{"formula": "COOH* → CO* + OH* on Co(0001)", "xc": "harmonic transition-state theory on r²SCAN+rVV10//rev-vdW-DF2", "remark": "the same calculation in rev-vdW-DF2 missed its lab check on barriers; the saddle is mainly another motion than the bond's breaking", "log10(kf/s⁻¹) at 200 °C": 8.6, "log10(kf/s⁻¹) at 300 °C": 9.4, "log10(kf/s⁻¹) at 400 °C": 9.9, "base-10 logarithm of the per-site reverse rate constant in s⁻¹ at 300 °C and unit coverages": -1.0}
{"formula": "dissociation of adsorbed CH₃NC(CH₂)NCH₃ into adsorbed CH₃NC(CH₂)NCH₂ and H on Ru(101̄1)", "xc": "harmonic transition-state theory on optB88-vdW//rev-vdW-DF2", "remark": "the same calculation in rev-vdW-DF2 missed its lab check on barriers", "log10(kf/s⁻¹) at 200 °C": 6.7, "log10(kf/s⁻¹) at 300 °C": 7.8, "log10(kf/s⁻¹) at 400 °C": 8.6, "base-10 logarithm of the per-site reverse rate constant in s⁻¹ at 300 °C and unit coverages": 5.5}
{"formula": "the reaction MoO2Cl2* → MoO2Cl* + Cl* on Mo(111)", "xc": "harmonic transition-state theory on RPBE//rev-vdW-DF2", "remark": "the barrier may be too low, as DFT didn't follow the whole path; it probably has a faster way to split", "log10(kf/s⁻¹) at 200 °C": 13.0, "log10(kf/s⁻¹) at 300 °C": 13.1, "log10(kf/s⁻¹) at 400 °C": 13.1, "base-10 logarithm of the per-site reverse rate constant in s⁻¹ at 300 °C and unit coverages": 5.9, "base-10 logarithm of the reactive sticking coefficient at 300 °C": 0.0}
{"formula": "reaction Ta(N(CH3)2)(NH)* + H* → Ta(NH)* + HN(CH3)2* on N-terminated ε-TaN(10-11)", "xc": "harmonic transition-state theory on RPBE//rev-vdW-DF2", "remark": "the saddle is only one stage's, and another may be higher; DFT didn't follow the whole path", "log₁₀(k1/s⁻¹), forward step, per site with θ = 1 for each adsorbed reactant, T = 200 °C": -7.7, "log₁₀(k1/s⁻¹), forward step, per site with θ = 1 for each adsorbed reactant, T = 300 °C": -3.9, "log₁₀(k1/s⁻¹), forward step, per site with θ = 1 for each adsorbed reactant, T = 400 °C": -1.3, "base-10 logarithm of the per-site reverse rate constant in s⁻¹ at 300 °C and unit coverages": 3.9}
{"formula": "the reaction Al(C2H5)2(MeCp)* → Al(C2H5)2* + (MeCp)* on Al/Sc-terminated Al3Sc(111)", "xc": "harmonic transition-state theory on RPBE//rev-vdW-DF2", "log10(kf/s⁻¹) at 200 °C": 11.7, "log10(kf/s⁻¹) at 300 °C": 11.9, "log10(kf/s⁻¹) at 400 °C": 12.0, "base-10 logarithm of the per-site reverse rate constant in s⁻¹ at 300 °C and unit coverages": 1.8, "base-10 logarithm of the reactive sticking coefficient at 300 °C": -7.9}
{"formula": "the reaction Mo(NH)F5* → MoF5* + NH* on Mo/N-terminated β-Mo2N(001)", "xc": "harmonic transition-state theory on optB88-vdW//rev-vdW-DF2", "remark": "the same calculation in rev-vdW-DF2 missed its lab check on barriers", "log10(kf/s⁻¹) at 200 °C": 9.2, "log10(kf/s⁻¹) at 300 °C": 9.7, "log10(kf/s⁻¹) at 400 °C": 10.0, "base-10 logarithm of the per-site reverse rate constant in s⁻¹ at 300 °C and unit coverages": -6.0}
{"formula": "reaction RhCp(CO)* → Rh(CO)* + (Cp)* on Al/Rh-terminated RhAl(110)", "xc": "harmonic transition-state theory on RPBE//rev-vdW-DF2", "log10(kf/s⁻¹) at 200 °C": 2.2, "log10(kf/s⁻¹) at 300 °C": 4.1, "log10(kf/s⁻¹) at 400 °C": 5.5, "base-10 logarithm of the per-site reverse rate constant in s⁻¹ at 300 °C and unit coverages": 10.2}
{"formula": "dissociation of adsorbed CH₂CHCH into adsorbed CH₂CHC and H on Rh(111)", "xc": "harmonic transition-state theory on optB88-vdW//rev-vdW-DF2", "remark": "the same calculation in rev-vdW-DF2 missed its lab check on barriers", "log10(kf/s⁻¹) at 200 °C": 9.9, "log10(kf/s⁻¹) at 300 °C": 10.4, "log10(kf/s⁻¹) at 400 °C": 10.8, "base-10 logarithm of the per-site reverse rate constant in s⁻¹ at 300 °C and unit coverages": 8.4}
{"formula": "HCO(ads) → CO(ads) + H(ads) on CoSi₂(110) with mixed Co/Si termination", "xc": "harmonic transition-state theory on r²SCAN+rVV10//rev-vdW-DF2", "remark": "the same calculation in rev-vdW-DF2 missed its lab check on barriers; the saddle is mainly another motion than the bond's breaking", "log10(kf/s⁻¹) at 200 °C": 6.0, "log10(kf/s⁻¹) at 300 °C": 7.3, "log10(kf/s⁻¹) at 400 °C": 8.3, "base-10 logarithm of the per-site reverse rate constant in s⁻¹ at 300 °C and unit coverages": 0.5}
{"formula": "surface reaction CH₃CH₂CH₂C(a) → CH₃CH₂CHC(a) + H(a) on the Si termination of TiSi(210) (unit cell axes b < c < a)", "xc": "harmonic transition-state theory on RPBE//rev-vdW-DF2", "log10(kf/s⁻¹) at 200 °C": 7.3, "log10(kf/s⁻¹) at 300 °C": 8.4, "log10(kf/s⁻¹) at 400 °C": 9.1, "base-10 logarithm of the per-site reverse rate constant in s⁻¹ at 300 °C and unit coverages": 11.1}
{"formula": "reaction SiH₃F(a) → SiH₂F(a) + H(a) on IrSi(011), Si termination, b < a < c axis convention", "xc": "harmonic transition-state theory on RPBE//rev-vdW-DF2", "remark": "it probably has a faster way to split; DFT didn't follow the whole path; the saddle is mainly another motion than the bond's breaking; the reactant is unbound in this method, so this means little", "log10(kf/s⁻¹) at 200 °C": 11.9, "log10(kf/s⁻¹) at 300 °C": 11.9, "log10(kf/s⁻¹) at 400 °C": 11.9}
{"formula": "the reaction ring-C6* → chain-C6* on Co/Si-terminated CoSi(100)", "case": "chain-C6: a chain of bare carbon atoms, ring-C6: a ring of bare carbon atoms", "xc": "harmonic transition-state theory on r²SCAN+rVV10//rev-vdW-DF2", "remark": "the same calculation in rev-vdW-DF2 missed its lab check on barriers; the surface itself rearranges; the barrier may be too low, as DFT didn't follow the whole path; the slab's lower magnetic state isn't used", "log10(kf/s⁻¹) at 200 °C": 7.5, "log10(kf/s⁻¹) at 300 °C": 8.6, "log10(kf/s⁻¹) at 400 °C": 9.3, "log10 of the reverse rate constant in s⁻¹ at 300 °C": -2.2}
{"formula": "CH₃C(CH₃)CH₃* dissociation to CH₃C(CH₂)CH₃* + H* over the Ru/Si-terminated CsCl-type RuSi(110) slab", "xc": "harmonic transition-state theory on rev-vdW-DF2", "remark": "this method missed its lab check on barriers", "log10(kf/s⁻¹) at 200 °C": 10.4, "log10(kf/s⁻¹) at 300 °C": 11.1, "log10(kf/s⁻¹) at 400 °C": 11.5, "base-10 logarithm of the per-site reverse rate constant in s⁻¹ at 300 °C and unit coverages": 9.1}
{"formula": "the reaction CHCC* → CH* + C2* on Cu(111)", "xc": "harmonic transition-state theory on rev-vdW-DF2", "remark": "this method missed its lab check on barriers", "log10(kf/s⁻¹) at 200 °C": -5.6, "log10(kf/s⁻¹) at 300 °C": -2.4, "log10(kf/s⁻¹) at 400 °C": -0.1, "base-10 logarithm of the per-site reverse rate constant in s⁻¹ at 300 °C and unit coverages": 6.9}
{"formula": "reaction Hf(N(CH3)2)4(NH)* → Hf(N(CH3)2)4* + NH* on Hf/N-terminated HfN(100)", "xc": "harmonic transition-state theory on optB88-vdW//rev-vdW-DF2", "remark": "the same calculation in rev-vdW-DF2 missed its lab check on barriers; the program warned about an electronic state", "log10(kf/s⁻¹) at 200 °C": -7.5, "log10(kf/s⁻¹) at 300 °C": -3.8, "log10(kf/s⁻¹) at 400 °C": -1.3, "base-10 logarithm of the per-site reverse rate constant in s⁻¹ at 300 °C and unit coverages": 10.8}
{"formula": "CHCCHCCH(ads) → CHCCHCC(ads) + H(ads) on IrAl(110) with mixed Al/Ir termination", "xc": "harmonic transition-state theory on optB88-vdW//rev-vdW-DF2", "remark": "the same calculation in rev-vdW-DF2 missed its lab check on barriers; a much lower path may exist", "log10(kf/s⁻¹) at 200 °C": 1.8, "log10(kf/s⁻¹) at 300 °C": 3.9, "log10(kf/s⁻¹) at 400 °C": 5.3, "base-10 logarithm of the per-site reverse rate constant in s⁻¹ at 300 °C and unit coverages": 3.5}